compound & symmetry & system & theory & remark & result \\
\hline
AuBiCoIn & #31 & - & LDA & - & average DOS within approximately ±0.2 eV of the Fermi level 0.630 states/eV per atom \\
HgPbSTe & #160 & on the lattice of CdPbSTe & LDA & - & average DOS within approximately ±0.2 eV of the Fermi level 0.265 states/eV per atom; mean Fermi speed 5.075 10⁵ m/s \\
C54 titanium digermanide & #70 & - & PBE & - & average DOS within approximately ±0.2 eV of the Fermi level 0.356 states/eV per atom \\
Al₂CaO₆Pb & #123 & - & PBE & doubtful: the average over energy may be far from the value at the Fermi level itself, and can even change the other way & average DOS within approximately ±0.2 eV of the Fermi level 0.719 states/eV per atom \\
ZrTiSi4 & Amm2 & +1% biaxial strain in the (001) plane, other dimensions held & PBEsol & - & average DOS within approximately ±0.2 eV of the Fermi level 0.247 states/eV per atom \\
F₂INTi₂ & #47 & - & PBEsol & - & average DOS within approximately ±0.2 eV of the Fermi level 0.373 states/eV per atom \\
niobium diselenide & - & freestanding sheet, +2.4% biaxial strain in its plane & WC & - & average DOS within approximately ±0.2 eV of the Fermi level 0.915 states/eV per atom \\
CoCu₃MnPd₃ & #115 & - & LDA & - & average DOS within approximately ±0.2 eV of the Fermi level 1.147 states/eV per atom; electron spin polarization in an energy window around E_F -70.45 %; maximum site-projected spin moment 3.716 Bohr magnetons \\
alpha-yttrium & - & at 8 GPa & WC & - & average DOS within approximately ±0.2 eV of the Fermi level 1.804 states/eV per atom; mean Fermi speed 2.692 10⁵ m/s \\
N₂NbZr & #187 & - & r²SCAN & - & average DOS within approximately ±0.2 eV of the Fermi level 0.375 states/eV per atom; mean Fermi speed 4.327 10⁵ m/s \\
Al₂MnNi & #123 & -4.5% biaxial strain in the (100) plane & LDA & - & average DOS within approximately ±0.2 eV of the Fermi level 0.607 states/eV per atom; mean Fermi speed 3.551 10⁵ m/s; electron spin polarization in an energy window around E_F -30.19 %; maximum site-projected spin moment 1.927 Bohr magnetons \\
Sn2C3Si3 & P3m1 & - & PBEsol & - & average DOS within approximately ±0.2 eV of the Fermi level 0.207 states/eV per atom \\
Si2CGe & Pmn21 & +1.5% biaxial strain in the (001) plane & GFN1-xTB (tight binding) & - & average DOS within approximately ±0.2 eV of the Fermi level 0.048 states/eV per atom; strain energy per atom 4.018 meV atom⁻¹; average of the two in-plane principal stresses (tension taken as positive) 2.650 GPa \\
Au₃CuSn₄ & #12 & +2% biaxial strain in the (001) plane & TPSS & - & average DOS within approximately ±0.2 eV of the Fermi level 0.344 states/eV per atom \\
NbOS & #65 & at 9 GPa & PW91 & - & average DOS within approximately ±0.2 eV of the Fermi level 0.500 states/eV per atom \\
HfMoN₂ & #187 & at 9 GPa & PBE & - & average DOS within approximately ±0.2 eV of the Fermi level 0.268 states/eV per atom; mean Fermi speed 2.417 10⁵ m/s \\
MoW₂ & #139 & - & PBEsol & - & average DOS within approximately ±0.2 eV of the Fermi level 0.519 states/eV per atom; mean Fermi speed 7.257 10⁵ m/s; orientationally averaged unscreened plasma frequency 7.823 eV; Drude ħω_p (ab-plane component) 7.845 eV; Drude plasma energy ħω_p along the c axis 7.780 eV; direction-averaged ρλ 7.429 10⁻¹⁶ Ω m² \\
ZnSnSSe & Amm2 & at 6 GPa & optB86b-vdW & - & average DOS within approximately ±0.2 eV of the Fermi level 0.258 states/eV per atom; mean Fermi speed 5.273 10⁵ m/s \\
C₂SiV & #156 & - & r²SCAN & - & average DOS within approximately ±0.2 eV of the Fermi level 0.269 states/eV per atom; mean Fermi speed 2.127 10⁵ m/s; electron spin polarization in an energy window around E_F 91.01 %; maximum site-projected spin moment 0.788 Bohr magnetons \\
Ge₂Si₂Ti₃W & #6 & -3.6% biaxial strain in the (001) plane, other dimensions held & PBEsol & doubtful: the average over energy may be far from the value at the Fermi level itself, and can even change the other way & average DOS within approximately ±0.2 eV of the Fermi level 0.459 states/eV per atom \\
CrHf₂N₅Nb₂ & #139 & +2.4% biaxial strain in the (001) plane, other dimensions held & PBE & - & average DOS within approximately ±0.2 eV of the Fermi level 0.440 states/eV per atom; electron spin polarization in an energy window around E_F 4.30 %; maximum site-projected spin moment 2.291 Bohr magnetons \\
Ge₂NiPt & #31 & - & PBE & - & average DOS within approximately ±0.2 eV of the Fermi level 0.316 states/eV per atom \\
C₅Hf₂Nb₂V & #160 & at 3 GPa & PBE & - & average DOS within approximately ±0.2 eV of the Fermi level 0.334 states/eV per atom \\
Si2GeSn & R3m & -3.6% biaxial strain in the (0001) plane & LDA+SOC & - & average DOS within approximately ±0.2 eV of the Fermi level 0.171 states/eV per atom; mean Fermi speed 5.167 10⁵ m/s \\
zinc silicon nitride & #187 & at 2 GPa & LDA & - & average DOS within approximately ±0.2 eV of the Fermi level 0.374 states/eV per atom; mean Fermi speed 3.546 10⁵ m/s \\
CSiSn₂ & #160 & - & LDA & - & average DOS within approximately ±0.2 eV of the Fermi level 0.205 states/eV per atom; mean Fermi speed 4.140 10⁵ m/s \\
GePd₃Pt₃Si₂ & #38 & -1.2% biaxial strain in the (001) plane & rSCAN & - & average DOS within approximately ±0.2 eV of the Fermi level 0.195 states/eV per atom; strain energy per atom 1.942 meV atom⁻¹; average of the two in-plane principal stresses (tension taken as positive) -1.647 GPa \\
PdPt5Ge3 & Amm2 & +1.8% shear strain between [100] and [001] & PBEsol & - & average DOS within approximately ±0.2 eV of the Fermi level 0.213 states/eV per atom; strain energy per atom 1.160 meV atom⁻¹; τ_shear 1.395 GPa \\
Co₂CuNi & #25 & -1.2% biaxial strain in the (001) plane & PBE & - & average DOS within approximately ±0.2 eV of the Fermi level 1.002 states/eV per atom; mean Fermi speed 2.662 10⁵ m/s; electron spin polarization in an energy window around E_F -68.72 %; maximum site-projected spin moment 1.671 Bohr magnetons \\
N₃Ti₂Zr & #164 & +1.5% uniaxial strain along [0001] & LAK & - & average DOS within approximately ±0.2 eV of the Fermi level 0.369 states/eV per atom \\
BiCu₃InPd & #187 & - & LDA & - & average DOS within approximately ±0.2 eV of the Fermi level 0.320 states/eV per atom \\
HfNOZr & #160 & - & LAK & - & average DOS within approximately ±0.2 eV of the Fermi level 0.349 states/eV per atom; mean Fermi speed 7.179 10⁵ m/s \\